Simulation summary

B4 Ca2 Co2 Ir2 Rh1 (Fmmm, No. 69) by r²SCAN => reflectivity for light of wavelength 450 nm 40 %, reflectivity for light of wavelength 550 nm 45 %, reflectivity for light of wavelength 633 nm 46 %, reflectivity for light of wavelength 650 nm 47 %
RhIrGaAl intermetallic (F$\bar{4}$3m, No. 216) by r²SCAN => reflectivity for light of wavelength 450 nm 43 %, reflectivity for light of wavelength 550 nm 45 %, reflectivity for light of wavelength 633 nm 45 %, reflectivity for light of wavelength 650 nm 45 %
Y4Te3 (I-43d) by r2SCAN+rVV10 => reflectivity for light of wavelength 450 nm 41 %, reflectivity for light of wavelength 550 nm 50 %, reflectivity for light of wavelength 633 nm 54 %, reflectivity for light of wavelength 650 nm 54 %
ScTi5N4 (C2/m) by r²SCAN => reflectivity for light of wavelength 450 nm 44 %, reflectivity for light of wavelength 550 nm 49 %, reflectivity for light of wavelength 633 nm 54 %, reflectivity for light of wavelength 650 nm 54 %
BaPt$_2$Ge$_2$ (barium platinum germanide) (Cmcm, No. 63) by r²SCAN => reflectivity for light of wavelength 450 nm 40 %, reflectivity for light of wavelength 550 nm 48 %, reflectivity for light of wavelength 633 nm 52 %, reflectivity for light of wavelength 650 nm 52 %
Pd3Cu2Ga4 (C2/m) by r²SCAN => reflectivity for light of wavelength 450 nm 51 %, reflectivity for light of wavelength 550 nm 58 %, reflectivity for light of wavelength 633 nm 67 %, reflectivity for light of wavelength 650 nm 69 %
Ge1 La4 Se3 (I4/mmm, No. 139) by r2SCAN+rVV10 => reflectivity for light of wavelength 450 nm 27 %, reflectivity for light of wavelength 550 nm 28 %, reflectivity for light of wavelength 633 nm 28 %, reflectivity for light of wavelength 650 nm 29 %
BaSrZn$_2$Si$_2$ (barium strontium zinc silicide) (P$\bar{3}$m1, No. 164) by r²SCAN => reflectivity for light of wavelength 450 nm 33 %, reflectivity for light of wavelength 550 nm 43 %, reflectivity for light of wavelength 633 nm 44 %, reflectivity for light of wavelength 650 nm 46 %
LaRuAl$_4$ intermetallic (Pmma, No. 51) by r²SCAN => reflectivity for light of wavelength 450 nm 51 %, reflectivity for light of wavelength 550 nm 52 %, reflectivity for light of wavelength 633 nm 53 %, reflectivity for light of wavelength 650 nm 53 %
CrB2 (P63/mmc) by r²SCAN => reflectivity for light of wavelength 450 nm 50 %, reflectivity for light of wavelength 550 nm 45 %, reflectivity for light of wavelength 633 nm 44 %, reflectivity for light of wavelength 650 nm 45 %
Dy$_2$Al$_3$Ge$_4$ (dysprosium aluminum germanide) (Cmce, No. 64) by r²SCAN => reflectivity for light of wavelength 450 nm 62 %, reflectivity for light of wavelength 550 nm 63 %, reflectivity for light of wavelength 633 nm 63 %, reflectivity for light of wavelength 650 nm 63 %
BaNi3Ge2 (P63/mmc) by r²SCAN => reflectivity for light of wavelength 450 nm 39 %, reflectivity for light of wavelength 550 nm 44 %, reflectivity for light of wavelength 633 nm 50 %, reflectivity for light of wavelength 650 nm 51 %